Simulation summary

[r2SCAN+rVV10] Ir_3/SiO2(101) (α-cristobalite, 2.4 OSiMe3 nm⁻², 2.4 OH nm⁻²) (remark: this method missed its lab check; reactions weren't searched for, so a lower one may exist): energy of a form that breaks surface bonds, relative to the lowest intact form = -1.70 eV
[r2SCAN+rVV10] Nb_5/β-Si3N4(10-10) with surface NH2 and NH densities of 4.5 and 4.5 nm⁻², respectively (remark: this method missed its lab check; reactions weren't searched for, so a lower one may exist): energy of a form that breaks surface bonds, relative to the lowest intact form = -2.00 eV